Compound & Space group & System & Method & Remark & Result \\
\hline
4H-SiC & - & P(C), 4H polytype, quasi-cubic (k) C site, charge +1, no free-carrier scattering, averaged over directions & PBEsol (partly with r²SCAN force constants) + T-matrix and Boltzmann transport & the same calculation in r2SCAN missed its lab check on dopants that give free carriers; the defect's scattering is probably a little low & lattice thermal conductivity at 300 K (1e17 defects/cm³) 425 W/(m K); lattice thermal conductivity at 300 K (1e18 defects/cm³) 421 W/(m K); lattice thermal conductivity at 300 K (1e19 defects/cm³) 389 W/(m K); lattice thermal conductivity at 300 K (1e20 defects/cm³) 276 W/(m K); lattice thermal conductivity at 300 K (1e21 defects/cm³) 144 W/(m K) \\
wurtzite AlN & P63mc & Si on N's site, charge -1, no free-carrier scattering, 1e20 defects/cm³, averaged over directions & PBEsol (partly with r²SCAN force constants) + T-matrix and Boltzmann transport & the same calculation in r2SCAN missed its lab check on dopants that give free carriers; the defect's scattering is probably a little low; the change in the bonds probably reaches beyond the atoms calculated & lattice thermal conductivity at 300 K (free paths limited by boundaries to 20 nm) 25.5 W/(m K); lattice thermal conductivity at 300 K (free paths limited by boundaries to 100 nm) 49.0 W/(m K); lattice thermal conductivity at 300 K (free paths limited by boundaries to 1000 nm) 78.1 W/(m K) \\
alpha-Al2O3 & R-3c & Er on Al's site, neutral, 1e20 defects/cm³, averaged over directions & PBEsol (partly with r²SCAN force constants) + T-matrix and Boltzmann transport & the same calculation in r2SCAN missed its lab check; may not be converged in the phonon mesh & lattice thermal conductivity at 300 K (free paths limited by boundaries to 20 nm) 10.5 W/(m K); lattice thermal conductivity at 300 K (free paths limited by boundaries to 100 nm) 15.5 W/(m K); lattice thermal conductivity at 300 K (free paths limited by boundaries to 1000 nm) 20.8 W/(m K) \\